optB88-vdW//rev-vdW-DF2 run on the reaction CH3CH* → CH3* + CH* on Mo(111) (remark: not checked against measurements) finished: surface reaction energy ΔE, each adsorbate in its own cell = -0.49 eV
optB88-vdW//rev-vdW-DF2 run on reaction Ti(N(CH3)2)(NH)* → Ti(HN(CH3)2)N* on N/Ti-terminated TiN(100) (remark: this method puts whole depositions too far uphill) finished: surface reaction energy ΔE, each adsorbate in its own cell = 1.21 eV
optB88-vdW//rev-vdW-DF2 run on reaction Ir(EtCp)* + H* → Ir* + EtCpH* on Ir(111), EtCpH: 1-ethylcyclopentadiene (remark: this method puts whole depositions too far uphill) finished: surface reaction energy ΔE, each adsorbate in its own cell = 1.10 eV
optB88-vdW//rev-vdW-DF2 run on H-H bond scission in adsorbed H2 to give 2 H* on Ru(10-11) (remark: not checked against measurements) finished: surface reaction energy ΔE, each adsorbate in its own cell = -0.74 eV
optB88-vdW//rev-vdW-DF2 run on COH(a) → CO(a) + H(a) on the W(110) facet (remark: not checked against measurements) finished: surface reaction energy ΔE, each adsorbate in its own cell = -0.70 eV
rev-vdW-DF2//r²SCAN+rVV10 run on amorphous MoO3 with 4.1 OH per nm² (a model of molybdenum's native oxide), reaction Ru(tmm)(CO)3 → Ru(tmm)(CO)2* + CO (Ru(tmm)(CO)3 = tricarbonyl(trimethylenemethane)ruthenium) at a full inhibitor layer of acetic acid (bound by AcOH + OH* → C2H3O2* + H2O; 4.1 per nm²), less one molecule per cell,, 1.46 nm² cell (remark: not checked against measurements; a structure isn't fully relaxed; one patch of a glass that a learned potential made; the reference layer relaxed to a lower form; the separated products may be too high) finished: reaction energy from the separated reactants to the separated products = 0.76 eV
optB88-vdW//r²SCAN+rVV10 run on methylated amorphous SiO2 as a model for SiOCH, with 2.8 Si–CH3 nm⁻² and 1.4 OH nm⁻², reaction C-H* + RuO4 → C-(RuO4·H)* at a full inhibitor layer of octylphosphonic acid (bound by OctPO3H2 + OH* → PC8H18O3* + H2O; 0.7 per nm²), supercell area of 1.45 nm² (remark: not checked against measurements; one patch of a glass that a learned potential made; the slab may have a lower form) finished: energy change of reaction from isolated reactants to adsorbed products = -0.86 eV
RPBE//rev-vdW-DF2 run on decomposition of adsorbed cyclo[CH2CH2CHCHCH] to adsorbed cyclopentadiene and an adsorbed hydrogen atom on the Al/Ni-terminated (110) face of NiAl (remark: not checked against measurements) finished: surface reaction energy ΔE, each adsorbate in its own cell = 0.14 eV
r²SCAN+rVV10//rev-vdW-DF2 run on Pt(PF3)3* decomposition to Pt(PF3)2* + PF3* on an Si-terminated PtSi(011) slab with axes labelled so that b < a < c (remark: this method puts whole depositions too far uphill) finished: surface reaction energy ΔE, each adsorbate in its own cell = -0.52 eV
RPBE//rev-vdW-DF2 run on elementary step RhCl2* → RhCl* + Cl* on Cl-covered Rh(211) with 3.7 preadsorbed Cl atoms per nm², A = 1.07 nm² (remark: this method puts whole depositions too far uphill) finished: surface reaction energy ΔE, each adsorbate in its own cell = 0.10 eV
r²SCAN+rVV10//rev-vdW-DF2 run on loss of one H atom from adsorbed CH2OH to the Al/Rh-terminated RhAl(110) surface, leaving CHOH* and H* (remark: not checked against measurements) finished: surface reaction energy ΔE, each adsorbate in its own cell = 0.11 eV
PBE0-D3(BJ) on r²SCAN+rVV10 geometries run on HfO2 with an amorphous structure, reaction Hf-O + CH3OH → Hf-OCH3 + H-O of one molecule with one Hf-O bond, single site chosen for a low-energy product: bond length 2.25 Å, Hf under attack bound to 6 O, departing O bound to 3 Hf with angles of 106° and 140° to that bond (remark: the same calculation in r2SCAN+rVV10 missed its lab check on reaction energies; a learned potential made the glass; other bonds change too; the search is unsure in glasses with a metal; the molecule splits at another bond first; the attacked bond doesn't fully break) finished: energy change on reaction, starting from the free gas and the gas-free glass (negative when favoured) = -0.28 eV